| compound | space group | case | functional | remark | result |
|---|---|---|---|---|---|
| TaNb$_2$Mo$_7$W | Cm, #8 | - | r2SCAN | - | volume 16 Å³/atom |
| NaCaIrH$_6$ | F-43m, #216 | neutral vacancy on the iridium sublattice (V$_\text{Ir}$), 72-atom cell | HSE06 | doubtful | computed widest gap near the Fermi level 3.635 eV; net spin moment of the cell 0.500 μB; largest spin moment on one atom 0.014 μB |
| IrAsTe | P213 | (001) surface, 15.4 Å film | HISS | doubtful: it includes the strain energy of another functional's geometry | surface energy 1.3 J/m2 |
| Ta$_2$NbWSe$_8$ | Pmm2, #25 | nitrogen on the selenium site (N$_\text{Se}$) (next to 1 Ta and 2 W), 1 in 16 | rVV10 | - | density of states within about 0.4 eV of the Fermi level 0.584 states/eV per atom |
| La2AuGe | - | (110) film, about 10 Å thick (on the ordered crystal's own axes), with Lu for the outermost La | r2SCAN | - | density of states within about 0.2 eV of the Fermi level 0.761 states/eV per atom |
| TaCuZn$_2$ | - | (110)-oriented film, about 8 Å thick | WC | - | density of states within about 0.2 eV of the Fermi level 0.447 states/eV per atom |
| BaCuCrAs2 | I-4m2 | (100) surface, 4.1 Å film | PET-OMat-S (machine-learned potential) | - | surface energy 0.7 J/m2 |
| cadmium chloride (CdCl$_2$) | R-3m, #166 | nanosheet, 1 layer | HSE06@PBE | - | ionization potential 8.9 eV |
| TaAu$_5$ (110) | P4/mmm, #123 | 4.1 Å film | HSE06 | - | computed band gap 0.0 eV |
| TiCo$_3$ (100) | I4/mmm, #139 | 3.6 Å film | WC | doubtful | work function 3.3 eV |
| SrRuRhP$_2$ | I-4m2, #119 | - | PET-MAD-S 1.6 (machine-learned potential) | - | lowest optical phonon at the zone centre (negative if imaginary) 78.92 cm⁻¹ |
| Ca2CuO3 | Immm | H substituting for O (next to 1 Cu), 16.7% H | HSE06 | doubtful: the average over energy may be far from the value at the Fermi level itself, and can even change the other way | density of states within about 0.4 eV of the Fermi level 0.218 states/eV per atom |
| Np$_2$Pt$_2$In (100) | P4/mbm, #127 | 7.6 Å film | HSE06 | not the ground state | computed band gap 0.0 eV |
| In$_6$GaP$_4$As$_3$ | P1, #1 | neutral indium on the phosphorus site (In$_\text{P}$) (site 3 of 4), 28-atom cell | r2SCAN | - | computed gap between filled and empty levels 0.000 eV |
| Ti$_3$Zn$_2$O | P4$_1$32, #213 | - | HSE06 | - | bulk modulus 154 GPa |
| lithium superoxide (LiO$_2$) | P2$_1$/c, #14 | neutral vacancy on the oxygen sublattice (V$_\text{O}$) (4-fold site), 24-atom cell | HSE06 | doubtful: the cells may be in different spin or electronic states, so their differences needn't come from the stated change | computed widest gap near the Fermi level 3.399 eV; computed gap between filled and empty levels 0.881 eV |
| stannite-type CZTSe | - | rhenium on the copper site (Re$_\text{Cu}$), 1 in 8 | r2SCAN | - | lattice constant a 5.746 Å; lattice constant c 11.43 Å; mean distance from the doped site to its 4 nearest neighbours 2.384 Å; change in volume per atom 2.055 % |
| MoZn$_3$ (111) | Pm-3m, #221 | 4.4 Å film | HSE06 | - | work function 4.3 eV |
| Ti$_5$In | Cmmm, #65 | - | HSE12s | - | computed band gap 0.0 eV |
| BeCd$_2$O$_3$ | Cmc2$_1$, #36 | - | SevenNet-l3i5 (machine-learned potential) | without LO-TO splitting | highest zone-center phonon 717 cm-1 |
| Ga$_4$NP$_3$ | R3m, #160 | selenium on the phosphorus site (Se$_\text{P}$) (site 2 of 3), 1 in 12 | HSE06 | - | computed widest gap near the Fermi level 0.231 eV; computed gap between filled and empty levels 0.000 eV |
| Nb$_2$Ru$_3$Al (110) | P4/mmm, #123 | 6.6 Å film | PBEsol | - | work function 4.6 eV |
| Yb$_2$H$_2$BrCl | P4mm, #99 | - | HSE06 | - | elastic Debye temperature 181.1 K |
| BaSrBiAt | R3m, #160 | neutral vacancy on the strontium sublattice (V$_\text{Sr}$), 28-atom cell, from the pure elements | PBEsol | - | formation energy 3.6 eV |